DFT results

compound; space group; theory; result; observed
BaCu2Sb2; P4/nmm; r2SCAN+rVV10; net spin moment 0.00 μB per atom; -
2H-WS₂; P6₃/mmc; r2SCAN; electron effective mass 0.55 mₑ; -
Cs₄PtAu₃; P6̄m2; r2SCAN+rVV10, for the best-conducting or the mean polarisation; lowest plasmon resonance energy (max-conductivity or avg. polarization) 4.27 eV; -
Mg₅Sb₂Te₂; R3̄m; optB86b-vdW; "density 4.35 g/cm3; decomposition energy (negative if stable) 35 meV per atom"; -
SrMnAsF; P4/nmm; r2SCAN, averaged at 300 K; average hole effective mass 0.66 mₑ; -
CdI2-type HfSe₂; -; Boltzmann equation in r2SCAN+D4; average lattice thermal conductivity at 300 K from the Boltzmann transport equation with r2SCAN 8.19 W/m·K; -
BaMg₄Si₃; P4/mmm; r2SCAN; "density 2.90 g/cm3; decomposition energy (negative if stable) -11 meV per atom; E_coh 3.20 eV per atom; N(E_F) 0.11 per eV per atom"; -
KSbS₂; C2/c; r2SCAN+rVV10; "frequency of the lowest-lying optical mode 52 cm^-1; highest zone-centre phonon wavenumber with the longitudinal-optical (LO) correction 346 cm^-1"; -
YAgS₂; R3̄m; HSE06; computed E_g (direct) 3.27 eV; -
Na₂CdSn; P6₃/mmc; r2SCAN with spin-orbit coupling; E_inv (r2SCAN, negative for inverted bands) -0.09 eV; -
NbSbHTe; R3m; PBE; volume per atom 21.4 Å³ per atom; -
Ni₃PbBiS₂; R3̄m; PBEsol, harmonic; "lowest zone-centre optic phonon wavenumber calculated with PBEsol (negative when imaginary) 56 cm^-1; highest Γ-point phonon frequency without LO-TO splitting (PBEsol) 380 cm^-1; PBEsol frequency of the softest cell-doubling mode (negative values denote imaginary modes) 35 cm^-1; largest imaginary phonon frequency from PBEsol (shown as negative, 0 if none) 0 cm^-1; PBEsol highest phonon frequency ω_max 383 cm^-1; ⟨ω_ph⟩ from PBEsol 168 cm^-1"; -
Li₂PtGe; F4̄3m; r2SCAN; "hyperbolic window width ΔE 0.00 eV; metric chroma (C*) 32; lightness index L* 90; color coordinate a* -2; b* 32; smallest principal value of ħω_p 7.49 eV"; -
TaReP₂; P6̄m2; r2SCAN; net spin moment 0.00 μB per atom; -
ZrZnGa₂; P4/mmm; anisotropic Eliashberg theory in PBEsol; superconducting transition temperature from anisotropic Eliashberg theory 0.0 K; -
TiO(SO₄); Cc; r2SCAN; high-frequency dielectric constant 3.62; -
Na₆Mg₂(CO₃)₄(SO₄); Fd3̄; GW (G0W0 from r2SCAN); computed band gap E_g 8.57 eV; -
InGaN₂; Pna2₁; r2SCAN; static dielectric constant ε_0 11.7; -
CsCu₃O₂; P3̄m1; HSE06; computed band gap E_g 2.74 eV; -
Na₁₃Y₃C₂P₂; P4/mmm; r2SCAN; formation energy per atom -0.36 eV per atom; -
LuScIr2; Fm-3m; r2SCAN; formation energy per atom -1.04 eV per atom; -
Y3GaAlSi4; P3m1; isotropic Eliashberg theory in r2SCAN; T_c obtained from the isotropic Eliashberg equations with the r²SCAN functional 4.7 K; -
Nb2AlB2; Cmmm; r2SCAN; "density 6.44 g/cm3; E_coh 6.34 eV per atom; N(E_F) 0.678 per eV per atom"; -
BaSnS₂; P2₁/c; DD-r2SCANH with spin-orbit coupling; computed band gap E_g 2.91 eV; band gap = 2.4 eV (monoclinic)